Computed values

At the DD-r2SCANH level, Zr4N2O5 (I4cm, tetragonal) (biaxially strained by +1% in the (110) plane) shows a theoretical E_gap of 3.94 eV.
According to WC, LiCd2GaTe4 (I-42m, tetragonal) has a theoretical E_gap of 1.16 eV.
At the r²SCAN level, BaIrGa2 (Cmcm, orthorhombic) (remark: doubtful) shows a cell length b of 12.05 Å.
At the PBEsol level, Sr3Ta2HfO9 (P-3m1, trigonal) shows a D(E) averaged from about 0.4 eV below to about 0.4 eV above EF of 0.205 states/eV per atom, a VRH shear modulus G of 84.14 GPa, a modulus of elasticity (Hill average) of 219.7 GPa, a C11 of 294.4 GPa, a C12 of 121.3 GPa and a C13 of 150.6 GPa.